Ag2GeHgTe4 in #121 by DFT-LDA -> computed energy band gap 0.00 eV
Ge2MoSi2Ti in #22 by r²SCAN -> V/N 14.6 Å³/atom
IrLiSe2 in #166 by HSE -> lowest Γ-point phonon frequency excluding acoustic modes (imaginary reported as negative) 50.32 cm⁻¹
GaInS6Sc2 in #6 by optB88-vdW -> computed energy band gap 1.50 eV
GaLaSeTe in #26 by HSE -> V/N 26.8 Å³/atom
AuGaSe2 in I-42d by PET-MAD-S 1.6 (machine-learned potential) -> lowest Γ-point phonon frequency excluding acoustic modes (imaginary reported as negative) -30.85 cm⁻¹
AlGaN6Sc4 in #38 by HSE -> V/N 10.6 Å³/atom
CsK3NaH5 in Cm by GGA-PBEsol -> maximum phonon frequency at Γ (simulation cell) 775.4 cm⁻¹